When rhombohedral YGa3O6 (yttrium gallium oxide) (space group R3, no. 146) ((0001)-plane biaxial strain: -2%) is calculated with MACE-MPA-0 (machine-learned potential), the strain energy per atom is 10.34 meV per atom and the mean in-plane stress σ∥ (positive = tensile) is -7.651 GPa.
When tetragonal MgCu2 intermetallic (space group I4/mmm, no. 139) (under uniaxial strain of +3% in the [100] direction, other dimensions fixed) is calculated with WC (remark: doubtful), the strain energy per atom is 3.215 meV per atom.
We ran PET-OMat-S (machine-learned potential) on cubic TaMnRuAl intermetallic (space group F-43m, no. 216) ((001) in-plane biaxial strain of -1.5%, no out-of-plane cell relaxation) and found that its strain energy per atom is 9.680 meV per atom and its mean in-plane stress σ∥ (positive = tensile) is -7.490 GPa.
When hexagonal TaNb6N7 (tantalum niobium nitride) (space group P-6m2, no. 187) ((0001)-plane biaxial strain: -2.4%) is calculated with MACE-MPA-0 (machine-learned potential), the strain energy per atom is 31.97 meV per atom and the mean in-plane stress σ∥ (positive = tensile) is -20.40 GPa.
We ran PET-MAD-S 1.6 (machine-learned potential) on PbSi5C6 (space group P3m1) (+0.8% biaxial strain in the (10-10) plane) and found that its strain energy per atom is 2.171 meV per atom and its mean in-plane stress σ∥ (positive = tensile) is 3.547 GPa.
We ran CHGNet 0.3.0+D3(BJ) (machine-learned potential) on Ta3N5 (space group Cmcm) (-3.6% biaxial strain in the (001) plane) and found that its strain energy per atom is 38.47 meV per atom and its mean in-plane stress σ∥ (positive = tensile) is -13.25 GPa.
When Mg2ZnO3 (space group P-3m1) (-3% uniaxial strain along [0001]) is calculated with PBE, the strain energy per atom is 7.959 meV per atom and the uniaxial stress σ (positive in tension) is -8.408 GPa.
We ran PET-OMat-S (machine-learned potential) on trigonal ordered Sn0.75Si0.25 (space group P3m1, no. 156) (-1.5% [0001] uniaxial strain) and found that its strain energy per atom is 1.828 meV per atom and its uniaxial stress σ (positive in tension) is -1.218 GPa.
When rhombohedral ordered Sn0.2Si0.8 (space group R3m, no. 160) ((0001)-plane biaxial strain: +1.5%) is calculated with MACE-MPA-0 (machine-learned potential), the strain energy per atom is 4.642 meV per atom and the mean in-plane stress σ∥ (positive = tensile) is 2.101 GPa.
We ran rSCAN on an ultrathin sheet of Pt3SeS5 (under an in-plane biaxial strain of +0.75%) and found that its strain energy per atom is 1.385 meV per atom and its mean in-plane stress (σxx + σyy)/2 (negative in compression) is 0.873 N/m.
We ran PET-OMat-S (machine-learned potential) on α-titanium(III) oxide ((0001)-plane biaxial strain: +2%) and found that its strain energy per atom is 6.151 meV per atom and its mean in-plane stress σ∥ (positive = tensile) is 4.565 GPa.
We ran CHGNet 0.3.0+D3(BJ) (machine-learned potential) on ceria (CeO2) (space group Fm-3m) (+0.5% biaxial strain in the (111) plane) and found that its strain energy per atom is 0.345 meV per atom and its mean in-plane stress σ∥ (positive = tensile) is 0.898 GPa.
When trigonal Ba3SrNb2O9 (barium strontium niobium oxide) (space group P-3m1, no. 164) (shear strain of +6.75% between the [1-100] and [11-20] directions) is calculated with PBE, the strain energy per atom is 13.46 meV per atom and the shear stress component is 3.943 GPa.
When hexagonal In2SbI (space group P6_3mc, no. 186) ((0001)-plane biaxial strain: +2%) is calculated with PBE+D3(BJ), the strain energy per atom is 4.305 meV per atom and the mean in-plane stress σ∥ (positive = tensile) is 0.833 GPa.
When trigonal ordered Sn0.5Ge0.25Si0.25 (space group P3m1, no. 156) ((0001)-plane biaxial strain: -0.75%) is calculated with GFN1-xTB (tight binding), the strain energy per atom is 1.092 meV per atom and the mean in-plane stress σ∥ (positive = tensile) is -0.848 GPa.
We ran PET-OMat-S (machine-learned potential) on orthorhombic ordered Ta0.25Nb0.75N (space group Pmm2, no. 25) ((001)-plane biaxial strain: +4.5%) and found that its strain energy per atom is 91.06 meV per atom and its mean in-plane stress σ∥ (positive = tensile) is 26.99 GPa.